{"formula": "pristine (100) surface of TiN", "case": "tricarbonyl(trimethylenemethane)ruthenium adsorbed on a full inhibitor layer of pentanenitrile (bound by BuCN → C5H8N* + ½ H2; 2.8 per nm²), less one molecule per cell,, 1.78 nm² cell", "xc": "transition-state theory on r2SCAN+rVV10", "remark": "not checked against measurements; with estimated vibrations", "Arrhenius activation energy of molecular desorption at 250 °C [eV]": 1.40, "lg(A/s⁻¹) for desorption of the undissociated molecule, T = 250 °C": 19.7, "base-10 logarithm of the rate constant for desorption of the intact molecule in s⁻¹ at 150 °C": 3.0, "base-10 logarithm of the rate constant for desorption of the intact molecule in s⁻¹ at 250 °C": 6.2, "base-10 logarithm of the rate constant for desorption of the intact molecule in s⁻¹ at 350 °C": 8.3}
{"formula": "hydroxyl-covered (-111) face of monoclinic-phase HfO2 with 2.3 singly coordinated and 2.3 bridging OH species per nm²", "case": "bis(ethylcyclopentadienyl)ruthenium adsorbed on a full inhibitor layer of (dimethylamino)trimethylsilane (bound by SiMe3(NMe2) + H* → SiC3H9* + C2H7N; 3.1 per nm²), less one molecule per cell,, 1.31 nm² cell", "xc": "transition-state theory on r2SCAN+rVV10", "remark": "not checked against measurements; the reference layer relaxed to a lower form; with estimated vibrations", "Arrhenius activation energy of molecular desorption at 250 °C [eV]": 0.59, "lg(A/s⁻¹) for desorption of the undissociated molecule, T = 250 °C": 18.2, "base-10 logarithm of the rate constant for desorption of the intact molecule in s⁻¹ at 150 °C": 11.2, "base-10 logarithm of the rate constant for desorption of the intact molecule in s⁻¹ at 250 °C": 12.5}
{"formula": "amorphous MoO3 surface bearing 4.1 OH groups per square nanometer, a model of the native oxide on Mo metal", "case": "MoCl5 adsorbed on a full inhibitor layer of acetic acid (bound by AcOH + OH* → C2H3O2* + H2O; 4.1 per nm²), less one molecule per cell,, 1.46 nm² cell", "xc": "transition-state theory on r2SCAN+rVV10", "remark": "not checked against measurements; a structure isn't fully relaxed; one patch of a glass that a learned potential made; the reference layer relaxed to a lower form; with estimated vibrations", "Arrhenius activation energy of molecular desorption at 400 °C [eV]": 0.83, "lg(A/s⁻¹) for desorption of the undissociated molecule, T = 400 °C": 17.4, "base-10 logarithm of the rate constant for desorption of the intact molecule in s⁻¹ at 250 °C": 9.3, "base-10 logarithm of the rate constant for desorption of the intact molecule in s⁻¹ at 400 °C": 11.1, "base-10 logarithm of the rate constant for desorption of the intact molecule in s⁻¹ at 550 °C": 12.3}
{"formula": "pristine Ru(0001)", "case": "RuO4 adsorbed on a full inhibitor layer of (dimethylamino)dimethyl(octyl)silane (bound by SiMe2(nOct)(NMe2) → SiC12H28N* + ½ H2; 1.9 per nm²), 1.57 nm² cell", "xc": "transition-state theory on optB88-vdW//r2SCAN+rVV10", "remark": "not checked against measurements; the adsorbed precursor is ionized, so this holds only at about one per cell; the inhibitors move aside, over an unknown barrier; with estimated vibrations", "Arrhenius activation energy of molecular desorption at 250 °C [eV]": 1.25, "base-10 logarithm of the rate constant for desorption of the intact molecule in s⁻¹ at 150 °C": 0.5, "base-10 logarithm of the rate constant for desorption of the intact molecule in s⁻¹ at 250 °C": 3.4, "base-10 logarithm of the rate constant for desorption of the intact molecule in s⁻¹ at 350 °C": 5.3}
{"formula": "dried amorphous SiO2 with 1.4 × 10¹⁴ free OH/cm² and strained, exposed surface Si", "case": "bis(cyclopentadienyl)ruthenium adsorbed, 1.45 nm² cell", "xc": "transition-state theory on r2SCAN+rVV10", "remark": "not checked against measurements; one patch of a glass that a learned potential made; the slab has a lower form", "Arrhenius activation energy of molecular desorption at 250 °C [eV]": 0.72, "lg(A/s⁻¹) for desorption of the undissociated molecule, T = 250 °C": 16.3, "base-10 logarithm of the rate constant for desorption of the intact molecule in s⁻¹ at 150 °C": 7.7, "base-10 logarithm of the rate constant for desorption of the intact molecule in s⁻¹ at 250 °C": 9.4, "base-10 logarithm of the rate constant for desorption of the intact molecule in s⁻¹ at 350 °C": 10.5, "base-10 logarithm of the rate constant for desorption of the intact molecule in s⁻¹ at 450 °C": 11.2}
{"formula": "pristine W(110)", "case": "tetrakis(dimethylamido)molybdenum adsorbed on a full inhibitor layer of aniline (bound by aniline → C6H6N* + ½ H2; 2.7 per nm²), less one molecule per cell,, 1.48 nm² cell", "xc": "transition-state theory on rev-vdW-DF2//r2SCAN+rVV10", "remark": "not checked against measurements; its electronic state is in doubt; with estimated vibrations", "Arrhenius activation energy of molecular desorption at 250 °C [eV]": 0.72, "base-10 logarithm of the rate constant for desorption of the intact molecule in s⁻¹ at 150 °C": 10.1, "base-10 logarithm of the rate constant for desorption of the intact molecule in s⁻¹ at 250 °C": 11.7, "base-10 logarithm of the rate constant for desorption of the intact molecule in s⁻¹ at 350 °C": 12.8}
{"formula": "pristine Cu(111)", "case": "tris(tert-butoxy)(hydroxy)silane adsorbed, 1.48 nm² cell", "xc": "transition-state theory on r2SCAN+rVV10", "Arrhenius activation energy of molecular desorption at 250 °C [eV]": 1.25, "lg(A/s⁻¹) for desorption of the undissociated molecule, T = 250 °C": 18.3, "base-10 logarithm of the rate constant for desorption of the intact molecule in s⁻¹ at 150 °C": 3.4, "base-10 logarithm of the rate constant for desorption of the intact molecule in s⁻¹ at 250 °C": 6.3, "base-10 logarithm of the rate constant for desorption of the intact molecule in s⁻¹ at 350 °C": 8.2, "base-10 logarithm of the rate constant for desorption of the intact molecule in s⁻¹ at 450 °C": 9.6}
{"formula": "pristine Mo(110)", "case": "MoO2Cl2 adsorbed on a full inhibitor layer of (dimethylamino)dimethyl(3,3,3-trifluoropropyl)silane (bound by SiMe2(C2H4CF3)(NMe2) → SiC7H15NF3* + ½ H2; 2.0 per nm²), 1.54 nm² cell", "xc": "transition-state theory on optB88-vdW//r2SCAN+rVV10", "remark": "not checked against measurements; the adsorbed precursor is ionized, so this holds only at about one per cell; with estimated vibrations", "Arrhenius activation energy of molecular desorption at 400 °C [eV]": 0.79, "base-10 logarithm of the rate constant for desorption of the intact molecule in s⁻¹ at 250 °C": 8.8, "base-10 logarithm of the rate constant for desorption of the intact molecule in s⁻¹ at 400 °C": 10.6, "base-10 logarithm of the rate constant for desorption of the intact molecule in s⁻¹ at 550 °C": 11.6}
{"formula": "wurtzite CoO(0001) with 5.7 bridging OH per nm² (a model of native cobalt oxide)", "case": "tricarbonyl(trimethylenemethane)ruthenium adsorbed on a full inhibitor layer of aniline (bound by aniline + OH* → C6H6N* + H2O; 3.6 per nm²), 1.40 nm² cell", "xc": "transition-state theory on r2SCAN+rVV10", "remark": "not checked against measurements; with estimated vibrations", "Arrhenius activation energy of molecular desorption at 250 °C [eV]": 0.58, "lg(A/s⁻¹) for desorption of the undissociated molecule, T = 250 °C": 17.6, "base-10 logarithm of the rate constant for desorption of the intact molecule in s⁻¹ at 150 °C": 10.6, "base-10 logarithm of the rate constant for desorption of the intact molecule in s⁻¹ at 250 °C": 12.0, "base-10 logarithm of the rate constant for desorption of the intact molecule in s⁻¹ at 350 °C": 12.9}
{"formula": "Si(100)-(2×1), with one NH2 and one H on each dimer, and every NH2 on the same side of the row", "case": "tricarbonyl(trimethylenemethane)ruthenium adsorbed on a full inhibitor layer of butanethiol (bound by BuSH + NH2* → C4H9S* + NH3; 3.4 per nm²), less one molecule per cell,, 1.18 nm² cell", "xc": "transition-state theory on r2SCAN+rVV10", "remark": "not checked against measurements; with estimated vibrations", "Arrhenius activation energy of molecular desorption at 250 °C [eV]": 0.49, "lg(A/s⁻¹) for desorption of the undissociated molecule, T = 250 °C": 17.6, "base-10 logarithm of the rate constant for desorption of the intact molecule in s⁻¹ at 150 °C": 11.7, "base-10 logarithm of the rate constant for desorption of the intact molecule in s⁻¹ at 250 °C": 12.8}